First-principles data

ordered Hf0.2Zr0.4Ti0.4N (space group R-3m, rhombohedral), -0.8% biaxial strain parallel to (0001)
functional: LDA
theoretical bandgap: 0.00 eV

PdZnAl6 (space group Pmmm, orthorhombic), -2% uniaxial deformation along [100]
functional: PBE
theoretical bandgap: 0.00 eV

ordered Mg0.5Zn0.5O (space group R-3m, rhombohedral)
functional: PBEsol+D3
theoretical bandgap: 2.73 eV
measured: Mg0.5Zn0.5O (alloy): band gap 4.5 eV (film)

Cd2BiI, nanosheet
functional: HSE06
theoretical bandgap: 0.22 eV

SnCuO2, nanosheet, uniaxially strained in-plane by +4.5%, normal to a shortest lattice vector, remaining dimensions unchanged
functional: LDA
theoretical bandgap: 0.00 eV

HfTi3Si2Ge2 (space group Pm), -2% uniaxial strain along [100]
functional: PBE
theoretical bandgap: 0.00 eV

CoAg2 (space group P-3m1, trigonal), with the lattice vectors of CoCu2
functional: PBEsol
theoretical bandgap: 0.00 eV

Bi2GaInS6 (space group P-6m2), +3% uniaxial strain along [0001]
functional: PBEsol
theoretical bandgap: 0.34 eV

NaCl-type lanthanum monoxide
functional: r2SCAN+D3(BJ)
theoretical bandgap: 0.00 eV
measured: band gap 0 eV (NaCl type, metallic, no gap)

ordered InGa0.5Al0.5Se3 (space group Cm, monoclinic)
functional: PBE+D3(BJ)
theoretical bandgap: 0.49 eV

silicon
functional: r2SCAN
theoretical bandgap: 0.77 eV
measured: band gap 1.1 eV (bulk)

MgCd2SSe2 (space group Imm2)
functional: PBE0@PBE
theoretical bandgap: 2.69 eV

ordered Ta0.5Nb0.5Sb (space group Cm, monoclinic)
functional: PBEsol
theoretical bandgap: 0.00 eV

LiMg6GaO8 (space group P4/mmm, tetragonal)
functional: HSE06
theoretical bandgap: 4.36 eV

ZrTiCoSi2 (space group I-4m2, tetragonal)
functional: SCAN
theoretical bandgap: 0.00 eV

PbSiGe2 (space group P1, triclinic)
functional: PBE
theoretical bandgap: 0.00 eV

CaCu5 (space group P6/mmm)
functional: SCAN
theoretical bandgap: 0.00 eV

NaYAsBr (space group P4/mmm, tetragonal)
functional: optB88-vdW
theoretical bandgap: 0.00 eV

Cs2SnAs2 (space group Ibam, orthorhombic)
functional: SCAN
theoretical bandgap: 1.18 eV

Cu2O (space group Pn-3m), +6.75% shear strain between [001] and [110]
functional: HSE06+D3(BJ)
theoretical bandgap: 2.04 eV
measured: unstrained Cu2O (Pn-3m): band gap 2.02 eV

argutite (germanium dioxide)
functional: SCAN
theoretical bandgap: 2.15 eV
measured: band gap 4.68 eV (rutile)

Cu2NiSn (space group F-43m, cubic), pressurized to 10 GPa
functional: PBEsol
theoretical bandgap: 0.00 eV

BaSr2Sn3O6 (space group C2, monoclinic), -1.2% biaxial strain parallel to (001)
functional: HSE03
theoretical bandgap: 0.56 eV

fluorite-type strontium chloride, +2.25% shear deformation between [110] and [001]
functional: HSE06@PBE
theoretical bandgap: 6.47 eV
measured: unstrained SrCl2 (Fm-3m): band gap 7.5 eV